First-principles data

| formula | symmetry | case | theory | result |
|---|---|---|---|---|
| (001)-oriented Sr2AgAs2O8 surface | C2/m | O-terminated, with O and Sr beneath | r2SCAN meta-GGA | E_surf 0.40 J/m² |
| Zr4InN3 | P6_3/mmc | - | r2SCAN meta-GGA | nearest-neighbour bond length d(Zr–N) 2.27 Å; nearest-neighbour bond length d(In–Zr) 3.12 Å |